[DFT (PBEsol)] tetragonal Cs3NbO8 (I-42m), neutral cesium vacancy defect (8-fold site), calculated in a cell of 48 atoms: net spin magnetic moment per cell = 1 Bohr magnetons, maximum local spin moment = 0.061 Bohr magnetons
[vdW-DF-C09] graphite (C) (P63/mmc), neutral single vacancy (site 1 of 2), calculated in a cell of 48 atoms (remark: doubtful): net spin magnetic moment per cell = 0.491 Bohr magnetons, maximum local spin moment = 0.124 Bohr magnetons
[DFT (PBEsol)] monoclinic Ba2LaNbO6 (C2/m), strontium incorporated on the lanthanum sublattice, 1-in-4 replacement: net spin magnetic moment per cell = 0.908 Bohr magnetons, maximum local spin moment = 0.065 Bohr magnetons
[DFT (PBE)] rhombohedral RhF3 (R-3c), oxygen incorporated on the fluorine sublattice, 4.17% O doping: net spin magnetic moment per cell = 1 Bohr magnetons, maximum local spin moment = 0.358 Bohr magnetons
[PBE+U] orthorhombic HfVO4 (Pmn21), tungsten incorporated on the vanadium sublattice, 1-in-4 replacement: net spin magnetic moment per cell = 5 Bohr magnetons, maximum local spin moment = 1.708 Bohr magnetons
[HSE06 hybrid DFT] tetragonal Zn2TiO4 (P4122), aluminum incorporated on the zinc sublattice (4-fold site), 1-in-8 replacement (remark: doubtful): net spin magnetic moment per cell = 0.998 Bohr magnetons, maximum local spin moment = 0.439 Bohr magnetons
[DFT (PBEsol)] NbVO5 (Cc), neutral Cu interstitial, 28-atom cell: net spin magnetic moment per cell = 1 Bohr magnetons, maximum local spin moment = 0.417 Bohr magnetons
[DFT (PBE)] orthorhombic MgZn3S4 (Pmm2), phosphorus incorporated on the sulfur sublattice (next to 2 Mg and 2 Zn), 25% P-doped, under +3% (001) epitaxial strain (remark: doubtful): net spin magnetic moment per cell = 0.183 Bohr magnetons, maximum local spin moment = 0.067 Bohr magnetons
[DFT-LDA] tetragonal SrLaGaO4 (I4mm), neutral antisite strontium on the lanthanum sublattice, calculated in a cell of 35 atoms (remark: doubtful): net spin magnetic moment per cell = 0.004 Bohr magnetons, maximum local spin moment = 0.000 Bohr magnetons
[r²SCAN+rVV10] MnSeO4 (Cmcm), neutral Mn-on-Se antisite, 36-atom cell (remark: not the ground state): net spin magnetic moment per cell = 31 Bohr magnetons, maximum local spin moment = 3.953 Bohr magnetons
[r2SCAN meta-GGA] Zr2N2ClBr, bismuth incorporated on the zirconium sublattice (site 1 of 2) in a sheet, 1-in-8 replacement (remark: doubtful): net spin magnetic moment per cell = 1 Bohr magnetons
[MS2] PbF2 (R-3m), Bi substituting for Pb, under -3% of biaxial strain in the (111) plane, 25% Bi: net spin magnetic moment per cell = 1 Bohr magnetons, maximum local spin moment = 0.409 Bohr magnetons
[DFT (PBE)] CdS (I-4m2), Mn substituting for Cd, under +2% of biaxial strain in the (001) plane, 12.5% Mn: net spin magnetic moment per cell = 5 Bohr magnetons, maximum local spin moment = 4.144 Bohr magnetons
[DFT (PBE)] monoclinic Ga5AlP2As4 (Pm), germanium incorporated on the arsenic sublattice (site 2 of 4), 12.5% Ge doping (remark: doubtful): net spin magnetic moment per cell = 0.000 Bohr magnetons, maximum local spin moment = 0.000 Bohr magnetons
[DFT (PBE)] tetragonal GeSi5N8 (I-4), carbon incorporated on the nitrogen sublattice (next to 1 Ge and 2 Si), 1-in-16 replacement: net spin magnetic moment per cell = 1 Bohr magnetons, maximum local spin moment = 0.380 Bohr magnetons
[DFT (PBE)] monoclinic WMoO6 (Pm), neutral oxygen vacancy defect (site 6 of 6), calculated in a cell of 32 atoms: net spin magnetic moment per cell = 0.000 Bohr magnetons, maximum local spin moment = 0.000 Bohr magnetons
[DFT (PBEsol)] monoclinic GeC (Cm), antimony incorporated on the germanium sublattice (site 5 of 5), 1-in-15 replacement (remark: doubtful: it relaxed to a cell whose proportions differ from the given one's by over 8%): net spin magnetic moment per cell = 0.122 Bohr magnetons, maximum local spin moment = 0.005 Bohr magnetons
[vdW-DF-C09] calcite-type ScBO3 (R-3c), germanium incorporated on the boron sublattice, 1-in-8 replacement: net spin magnetic moment per cell = 1 Bohr magnetons, maximum local spin moment = 0.397 Bohr magnetons
[PBE+D3] trigonal Al2CS (P3m1), tin incorporated on the aluminum sublattice (4-fold site), 1-in-18 replacement (remark: doubtful): net spin magnetic moment per cell = 0.987 Bohr magnetons
[DFT (PBEsol)] rhombohedral InFe3O6 (R3), manganese incorporated on the iron sublattice (site 3 of 3), 1-in-12 replacement: net spin magnetic moment per cell = 17 Bohr magnetons, maximum local spin moment = 3.676 Bohr magnetons
[DFT (PBEsol)] tetragonal AlPS4 (I-4), neutral antisite aluminum on the phosphorus sublattice, calculated in a cell of 30 atoms: net spin magnetic moment per cell = 1.999 Bohr magnetons, maximum local spin moment = 0.229 Bohr magnetons
[r2SCAN meta-GGA] triclinic GaAl3P4 (P1), neutral phosphorus vacancy defect (site 2 of 4), calculated in a cell of 32 atoms: net spin magnetic moment per cell = 0.999 Bohr magnetons, maximum local spin moment = 0.155 Bohr magnetons
[DFT-LDA] monoclinic Hg3Bi2S2Cl8 (C2/m), lead incorporated on the bismuth sublattice, 16.7% Pb doping: net spin magnetic moment per cell = 0.993 Bohr magnetons, maximum local spin moment = 0.166 Bohr magnetons
[r²SCANh] trigonal Pb2SnI6 (P-3m1), neutral tin vacancy defect, calculated in a cell of 36 atoms (remark: doubtful): net spin magnetic moment per cell = 2 Bohr magnetons
[vdW-DF-C09] H2Al2SO3, neutral Al vacancy (4-fold site) in a sheet, 32-atom cell: net spin magnetic moment per cell = 1 Bohr magnetons, maximum local spin moment = 0.292 Bohr magnetons
[DFT (PBEsol)] orthorhombic BaH2 (Pnma), lanthanum incorporated on the barium sublattice, 1-in-8 replacement (remark: doubtful): net spin magnetic moment per cell = 0.451 Bohr magnetons, maximum local spin moment = 0.050 Bohr magnetons
[PBE+D3] trigonal Ga4TeSe3 (P3m1), bismuth incorporated on the tellurium sublattice, 1-in-4 replacement (remark: doubtful: the moment doesn't fit the electron count, so bands are partly filled on this k-mesh): net spin magnetic moment per cell = 0.556 Bohr magnetons, maximum local spin moment = 0.242 Bohr magnetons
[r2SCAN meta-GGA] trigonal W4Se5Te3 (P3m1), phosphorus incorporated on the selenium sublattice (site 2 of 5), 20% P doping (remark: doubtful): net spin magnetic moment per cell = 0.395 Bohr magnetons, maximum local spin moment = 0.154 Bohr magnetons
[PBEsol+D3(BJ)] trigonal Zn4S3Se (P3m1), neutral zinc vacancy defect (site 1 of 4), calculated in a cell of 32 atoms (remark: doubtful): net spin magnetic moment per cell = 0.354 Bohr magnetons, maximum local spin moment = 0.085 Bohr magnetons
[HSEsol] rhombohedral Al5P4As (R3m), sulfur incorporated on the phosphorus sublattice (site 1 of 4), 1-in-12 replacement (remark: doubtful): net spin magnetic moment per cell = 0.500 Bohr magnetons, maximum local spin moment = 0.015 Bohr magnetons
[rev-vdW-DF2] trigonal CdZn2Se3 (P3m1), bismuth incorporated on the selenium sublattice (next to 4 Zn), 1-in-12 replacement (remark: doubtful: the moment doesn't fit the electron count, so bands are partly filled on this k-mesh): net spin magnetic moment per cell = 0.554 Bohr magnetons, maximum local spin moment = 0.151 Bohr magnetons
[DFT (PBE)] trigonal Ga2AsSb (P3m1), neutral arsenic self-interstitial, calculated in a cell of 36 atoms (remark: doubtful): net spin magnetic moment per cell = 0.000 Bohr magnetons, maximum local spin moment = 0.000 Bohr magnetons